Calculated properties

gas-phase reaction BCl2(NiPr2) → BCl2 + NiPr2 | PBE0-D3(BJ) | r(B-N), leaving ligand, reactant geometry 1.388 Å | total Wiberg-Mayer bond index to the leaving ligand 1.35 | inverse compliance constant of the breaking bond 657 N/m | Q_Bader(L), L = leaving ligand, reactant geometry -0.67 e | De to unrelaxed fragments 545 kJ mol⁻¹